H-terminated Si(001)-(2×1) with nonrebonded SB steps, reaction GeH2(g) + H* → GeH3* (insertion in a surface bond) at a surface Si atom at a step's edge, 4.73 nm² surface cell by rev-vdW-DF2//r2SCAN+rVV10 (remark: not checked against measurements) => E_a from the adsorbed state 0.31 eV, TS energy vs. separated reactants -0.55 eV, reverse barrier height E_b,rev 1.27 eV
Σ7 (321)[-111] symmetric tilt grain boundary in CsCl-type IrAl by RPBE (remark: not checked against measurements) => grain-boundary energy, γ_GB 0.992 J/m^2
gas-phase reaction BCl2(NEtMe) → BHCl2 + MeN=CHMe by transition-state theory on CCSD(T)//PBE0-D3(BJ) (remark: not checked against measurements) => decadic logarithm of k∞ in s⁻¹ at a temperature of 200 °C -14.8, decadic logarithm of k∞ in s⁻¹ at a temperature of 300 °C -9.9, decadic logarithm of k∞ in s⁻¹ at a temperature of 400 °C -6.5
monoclinic Al₇BN₈ in No. 8, arsenic at an interstitial site (Asᵢ), ordered alloy, under the most favorable growth conditions for the defect, Δμ_As = 0 eV relative to the elemental phase by r2SCAN with HSE06 band edges (remark: a lower state may be missing; not checked against measurements) => defect formation enthalpy with the Fermi energy at midgap 5.70 eV
Ga₂O₃(010) (β phase, bare surface), reaction Ga* + 3 HCl(g) + TMEDA(g) → Ga vacancy holding 3 H + GaCl3(TMEDA)(g) (TMEDA = tetramethylethylenediamine) at a top Ga atom (originally bonded to 3 O), 1.37 nm² surface cell by rev-vdW-DF2//r2SCAN+rVV10 (remark: not checked against measurements; the surface is metastable, as it has a lower form) => total reaction energy per atom removed -5.20 eV
cubic ruthenium monosilicide in No. 221, free-standing (111) slab, 1.77 nm thick,, 21 atomic layers, Si-terminated on both sides, T = 300 K, transport along [101̄] by r²SCAN (remark: not checked against measurements) => width-normalized ballistic conductance at ΔE_F = -0.2 eV 10.6 G₀/nm, width-normalized ballistic conductance at ΔE_F = -0.1 eV 9.96 G₀/nm, width-normalized ballistic conductance at ΔE_F = +0.1 eV 9.30 G₀/nm, width-normalized ballistic conductance at ΔE_F = +0.2 eV 8.32 G₀/nm
an isolated pair of neutral H and Ti atoms, lowest electronic state found, relative to the separate atoms by scalar-relativistic MP2 (remark: not checked against measurements) => E_int at R = 0.25 Å 372.7 eV, E_int at R = 0.3 Å 256.4 eV, E_int at R = 0.35 Å 179.9 eV, E_int at R = 0.4 Å 128.2 eV, E_int at R = 0.45 Å 92.90 eV, E_int at R = 0.5 Å 68.39 eV
amorphous indium gallium zinc oxide with an atomic ratio of In:Ga:Zn = 3:1:2, O atom (bonded to 3 In and 1 Zn; 2.80 Å from the defect) at an O vacancy holding one H (charge +1; as H on metal; the missing O was bonded to 1 In and 3 Zn; nearest metals Zn at 2.0 Å, In at 2.1 Å, Zn at 2.4 Å, Zn at 2.5 Å and Zn at 3.4 Å) by HSE06 on r2SCAN geometries (remark: such values missed their lab check; a learned potential made the glass) => electric quadrupole coupling constant C_Q of the O-17 nucleus -3.11 MHz
t-zirconia, cobalt at an interstitial site (Coᵢ) by DD-RSH-CAM (remark: a lower state may be missing; less sure for a partly filled d or f shell; an unsure finite-size correction; a charge may not be stable; the carriers may be the host's own; this method missed its lab check) => (6+/7+) thermodynamic transition level above the valence band edge 1.31 eV, (6+/7+) thermodynamic transition level below the conduction band edge 5.35 eV
reaction in water with H₂O and Ti(OH)₃(OSi(OH)₃) as reactants and Si(OH)₄ and Ti(OH)₄ as products, solutes in molecular (undissociated) form, 1 M in pure water, implicit solvation only by LC-ωPBE-D3(BJ)/SMD//B3LYP-D4 (remark: checked against only a few measurements) => reaction free energy at 25 °C 4.8 kJ mol⁻¹
aqueous hydrolysis of the silicon–nitrogen bond by H2O in silicon nitride modeled as the Si(NH₂)₂F-NHSiH₃ cluster, +3 explicit H2O, pure H2O, associative by ωB97M-V/SMD//B3LYP-D4 (remark: this method missed its lab check; the vibrations don't confirm a saddle) => G_rel of the 5th TS (Si-N bond scission, T = 25 °C, referenced to separated reactants) 20.4 kJ mol⁻¹
aqueous-phase Si–N bond cleavage by H2O, aided by F⁻, in the SiN_x model cluster Si(NH₂)₂F-NHSiH₃, 1 M etchant, 3 more waters treated explicitly, associative channel by ωB97M-V/SMD//B3LYP-D4 (remark: this method missed its lab check) => electronic energy ΔE of the third reaction intermediate (adduct) measured from the separated reactants -56.5 kJ mol⁻¹, ΔE_el(separated reactants → TS4, Si–N scission) -46.5 kJ mol⁻¹, electronic energy of the exit-channel complex relative to the separated-reactant asymptote -106.7 kJ mol⁻¹
gas-phase dissociative ionization e⁻ + tBuF → tBu + F⁺ + 2 e⁻, parent molecule: tert-butyl fluoride by r2SCAN-D4//ωB97X-D3(BJ) => thermodynamic energy threshold E_thr at 0 K 22.27 eV
oxygen vacancy with incorporated chlorine near the interface between amorphous Al₂O₃ and the amorphous In₃GaZn₂O₈ beneath it, z = 0.4 Å into amorphous In₃GaZn₂O₈, with z = 0 at interface 1 by HSE (remark: one site in one model; not checked against measurements) => E_bind of Cl (isolated-atom reference, positive = stable against loss of the atom), same charge +1 with and without the atom 4.34 eV
decomposition CHNH₂* → CHNH* + H* over Ni-terminated δ-Ni₂Si(100), indexed with b < a < c by harmonic transition-state theory on r2SCAN+rVV10//rev-vdW-DF2 (remark: the same calculation in rev-vdW-DF2 missed its lab check on barriers) => log10(k_1/s⁻¹), forward step, T = 200 °C 5.5, log10(k_1/s⁻¹), forward step, T = 300 °C 6.9, log10(k_1/s⁻¹), forward step, T = 400 °C 7.9, log10(k_rev/s⁻¹) at 300 °C, per site at unit coverages 4.2
scission of surface-bound CH₂C into surface-bound CH₂ and a carbon adatom on Mo(321) by r2SCAN+rVV10//rev-vdW-DF2 (remark: not checked against measurements) => energy change of the surface reaction, each species adsorbed on its own 0.18 eV